DFT results

V3Nb3Ge2Si (P-62m); r²SCAN; net magnetization 0.4 μB/atom
Ca-Ir-In compound CaIrIn2 (No. 63), with the lattice vectors of SrIrIn2; optB88-vdW; N(E) within ~0.2 eV of E_F 0.562 states/eV per atom
HfTi3O8 (hafnium titanium oxide) (No. 12); LDA; calculated minimum direct band gap 1.885 eV
Al-Co-Ni compound Al3CoNi (No. 156); HSE06; lowest zone-center optical phonon frequency (negative if imaginary) 217.0 cm⁻¹
antifluorite Mg2Ge (Fm-3m); SevenNet-l3i5+D3(BJ) (machine-learned potential); mean atomic volume 21 Å^3/atom
NaIO3 (No. 221); PBEsol+U; calculated band gap 0.0 eV
Mg6SnO8 (magnesium tin oxide) (No. 225), +0.75% (001) biaxial strain; HSE06; calculated minimum direct band gap 5.505 eV; strain-induced change in total energy 0.808 meV/atom; half-trace of the in-plane stress tensor (compression negative) 1.834 GPa
NaAgSe (Cmme); N12; mean atomic volume 27 Å^3/atom
AgCu (P4/mmm); PET-OMat-S (machine-learned potential); mean atomic volume 15 Å^3/atom
Sc-Au-Ga compound ScAuGa (No. 189); PBEsol; bulk modulus 117 GPa
Zn5SeTe4 (I-4); PBEsol (remark: doubtful); mean electronic dielectric constant ε_∞ 8.841; polarization-averaged long-wavelength refractive index 2.973
C8H9ClN2O3 (P-1); HSE03+SOC; calculated minimum direct band gap 4.102 eV
BaEuCu2Se2F2 (P4mm), +2% biaxial strain in the (001) plane; PET-OMat-S (machine-learned potential); mean atomic volume 20 Å^3/atom
InF3 (indium fluoride) (No. 167), +1.5% (0001) biaxial strain; PET-OMat-S (machine-learned potential); strain-induced change in total energy 0.387 meV/atom; half-trace of the in-plane stress tensor (compression negative) 0.248 GPa
MgSnO3 (magnesium tin oxide) (No. 99); r2SCAN+D3(BJ); ρ 4.688 g/cc; average nearest-neighbor distance 1.999 angstrom; cell length a 3.719 angstrom; lattice constant c 4.893 angstrom; mean bond length between the Sn site and its 5 nearest neighbours 2.007 angstrom
La-Ag-Ga-Al compound LaAgGa2Al (No. 119); PBEsol+D3; mean atomic volume 20 Å^3/atom